First-principles data

formula, space group, theory, VRH shear modulus G [GPa], E_Hill [GPa], elastic constant C11 [GPa], elastic constant C12 [GPa], elastic constant C44 [GPa], Hill-averaged Poisson ratio
cubic Pt₇Pd, Fm-3m, EAM (force field), 63.39, 177.0, 345.1, 254.5, 79.39, 0.396